{"compound": "BaMgSi3", "space_group": "I-4m2", "method": "r2SCAN", "DOS within ~0.2 eV of EF [states/eV per atom]": 0.292, "unscreened plasma energy averaged over polarisation directions [eV]": 4.312, "basal-plane Drude plasma energy ħω_p [eV]": 4.414, "intraband plasma frequency ωp (E ∥ c) [eV]": 4.101, "ρ0λ averaged over transport directions [10⁻¹⁶ Ω m²]": 20.94, "ab-plane ρ × λ [10⁻¹⁶ Ω m²]": 19.86}
{"compound": "orthorhombic AlNi2Lu2", "space_group": "Immm", "method": "HISS", "DOS within ~0.2 eV of EF [states/eV per atom]": 0.397}